| crystal | system | functional | remark | result |
|---|---|---|---|---|
| reorganized amorphous Si3N4 surface with NH2 and NH terminations after displacement of 1.7 NH2 nm⁻² by Cl | 1.16 nm² cell | RPBE//r2SCAN+rVV10 | one patch of a glass that a learned potential made | shift of the vacuum level from the unmodified surface, relative to the potential deep in the slab 0.54 eV |
| GaN(0001) with 0.75 ML OH and 0.25 ML H2O on the top-layer Ga atoms | band of the bend of OH bonded to Ga (the lower in wavenumber of 2 such; 2 modes per cell), 1.0 nm² cell | r2SCAN+rVV10 | the slab has an unscreened polarization field | harmonic wavenumber of the lowest mode in the band 851 1/cm; upper end of the band's harmonic frequency range 877 1/cm |